α-cristobalite SiO2(101) surface with 4.9 single silanols/nm², etch step (*CH2)(*O)2SiF + HF(g) → (*CH2)(*O)SiF2 + *OH (HF breaking the Si-O back bond; CH2 in place of one of the site's O neighbours), periodic slab with a lateral area of 1.63 nm²; rev-vdW-DF2//r²SCAN+rVV10 (remark: r2SCAN+rVV10 missed its lab check on barriers); activation barrier relative to the adsorbed reactants 1.58 eV; barrier height relative to the separated reactants 0.91 eV; backward barrier 0.72 eV
amorphous phase of In-Ga-Zn-O with 1:1:4 cation stoichiometry, Zn atom (bonded to 4 O; 3.97 Å from the defect) at interstitial H (charge -1; as a hydroxyl; nearest metals In at 2.5 Å, Zn at 2.7 Å, Zn at 2.7 Å, Zn at 2.7 Å and Zn at 2.7 Å); DFT (r2SCAN) (remark: such values missed their lab check; a learned potential made the glass; metals trap two of the electrons, and in HSE06 such forms are almost never as stable as charge +1; includes a lasting rearrangement of the glass); ⁶⁷Zn quadrupolar coupling constant C_Q -22.9 MHz; electric field gradient asymmetry parameter 0.59